According to LAK on r2SCAN geometries, the R3m phase of InGaZnO₄ with hafnium impurities occupying 4% of the gallium lattice sites (4.9×10²⁰ per cm³) (crystal with Ga and Zn in separate layers, periodic array of neutral dopants, at the undoped r2SCAN lattice, no spin-orbit coupling) (remark: not checked against measurements) has a free electrons per dopant of 1.

At the TASK on r2SCAN geometries level, germanium-doped R3m InGaZnO₄ with a dopant concentration of 1.4×10²¹ cm⁻³ (11.1% of the gallium sites) (crystal with Ga and Zn in separate layers, periodic array of neutral dopants, at the undoped r2SCAN lattice, no spin-orbit coupling) (remark: not checked against measurements) shows a free electrons per dopant of 1.